Formula & Symmetry & Case & Method & 50% quantile of the κ$_L$-weighted phonon frequency distribution [cm-1] & 90% quantile of the κ$_L$-weighted phonon frequency distribution [cm-1] \\
\hline
dolomite-type BaSn(BO$_3$)$_2$ & - & 300 K & r2SCAN meta-GGA & 52 & 173 \\
ZnSeO$_3$ & Pnma & 300 K & r2SCAN meta-GGA & 66 & 307 \\
BSeF & R3m & 600 K & r²SCAN+rVV10 & 70 & 150 \\
Y2Te4O11 & C2/c & at 300 K & r2SCAN meta-GGA & 44 & 145 \\